Simulation summary

We ran TM on the (010) surface of Hf3Mo2Pd (Cmmm) (6.9 Å film) and found that its density of states within about 0.2 eV of the Fermi energy is 1.093 states/eV per atom.
When the (11$\bar{2}$0) facet of Y-Pd-Zn-Ga compound YPd$_2$ZnGa$_2$ (P$\bar{3}$m1) (film 6.4 angstroms in thickness) is calculated with HSE06 (remark: doubtful), the density of states within about 0.2 eV of the Fermi energy is 0.424 states/eV per atom.
We ran HISS on platinum palladium telluride (PtPd$_2$Te$_6$) (R$\bar{3}$) and found that its density of states within about 0.2 eV of the Fermi energy is 0.397 states/eV per atom.
When the (010) facet of calcium yttrium selenide (CaY$_5$Se$_6$) (C2/m) (film 6.0 angstroms in thickness) is calculated with BEEF-vdW, the density of states within about 0.2 eV of the Fermi energy is 0.689 states/eV per atom.
We ran PBEsol on the Li-Cd-Tl compound Li$_2$CdTl (F$\bar{4}$3m) and found that its density of states within about 0.2 eV of the Fermi energy is 0.253 states/eV per atom and its avg. Fermi velocity v$_F$ is 11.00 10⁵ m/s.
We ran PBEsol on the (11$\bar{2}$0) facet of U-Pt compound UPt (R$\bar{3}$m) (film 4.3 angstroms in thickness) (remark: doubtful) and found that its density of states within about 0.2 eV of the Fermi energy is 2.130 states/eV per atom and its largest single-site spin moment (m$_{max}$) is 1.966 Bohr magnetons.
We ran PBEsol on the (100) facet of Ca-Ag compound Ca$_3$Ag$_2$ (P4/mbm) (film 8.0 angstroms in thickness) (remark: doubtful) and found that its density of states within about 0.2 eV of the Fermi energy is 0.880 states/eV per atom.
We ran r2SCAN on the (001) facet of Ag-Zn compound AgZn$_4$ (I4/mmm) (film 9.6 angstroms in thickness) (remark: doubtful) and found that its density of states within about 0.2 eV of the Fermi energy is 0.404 states/eV per atom.
When the (101) surface of Pd5Zn4Al (P4/mmm) (9.0 Å film) is calculated with HSE06, the density of states within about 0.2 eV of the Fermi energy is 0.317 states/eV per atom.
We ran HSE06 on the (10$\bar{1}$0) facet of Sc-Rh-Co-Pd compound Sc$_4$Rh$_2$CoPd (R$\bar{3}$m) (film 5.2 angstroms in thickness) and found that its density of states within about 0.2 eV of the Fermi energy is 0.539 states/eV per atom.
When the (100) facet of niobium tungsten silicide (Nb$_2$WSi$_2$) (P4/mbm) (film 13.1 angstroms in thickness) is calculated with r2SCAN+SOC, the density of states within about 0.2 eV of the Fermi energy is 0.458 states/eV per atom.
When the (110) facet of Mn-Au-Ag compound MnAuAg (I4mm) (film 9.4 angstroms in thickness) is calculated with r2SCAN, the density of states within about 0.2 eV of the Fermi energy is 0.485 states/eV per atom, the spin polarization P close to the Fermi level is -28.77 % and the largest single-site spin moment (m$_{max}$) is 4.443 Bohr magnetons.
We ran r2SCAN on the (10-10) surface of CaBi (P63/mmc) (8.4 Å film) (remark: doubtful) and found that its density of states within about 0.2 eV of the Fermi energy is 0.252 states/eV per atom.
When the (100) facet of Ti-Au compound TiAu$_4$ (I4/m) (film 9.7 angstroms in thickness) is calculated with r2SCAN+SOC, the density of states within about 0.2 eV of the Fermi energy is 0.596 states/eV per atom.
We ran PBEsol on Ta3W2Mo2 (P-1) and found that its density of states within about 0.2 eV of the Fermi energy is 0.568 states/eV per atom, its Hill shear modulus is 100.9 GPa, its Young's modulus (Voigt–Reuss–Hill average) is 268.1 GPa, its Poisson's ratio (Hill) is 0.329, its longitudinal sound velocity v$_l$ (polycrystalline) is 4.961 km s⁻¹ and its polycrystalline transverse sound velocity is 2.507 km s⁻¹.
When the (10$\bar{1}$1) facet of Rh-In compound Rh$_3$In$_4$ (R$\bar{3}$m) (film 11.5 angstroms in thickness) is calculated with HSE12s, the density of states within about 0.2 eV of the Fermi energy is 0.528 states/eV per atom.